Calculated properties

Crystal	Symmetry	Method	Remark	net spin moment [μ_B/atom]	lab value
NaNi3O6	I41/amd	r²SCAN+U+rVV10	-	0.00	-
HfV2O5	#14	r²SCAN+U	-	0.00	-
Tm4LuOsTe4	#8	r²SCAN+rVV10	4f moments left out; the magnetic order is undecided	0.09	-
Be4BC2	#166	DFT (r2SCAN)	-	0.00	-
Ba2CaRuSb3	P1	DFT (r2SCAN)	-	0.00	-
NiFe2O4	#8	r²SCAN+U	-	0.00	NiFe2O4 (inverse spinel, Fd-3m): saturation moment per atom 0.343 μB (0 K)
NaRh2NbO6	R-3	DFT (r2SCAN)	-	0.00	-
MnSb2Se5	#166	r²SCAN+rVV10	-	0.38	-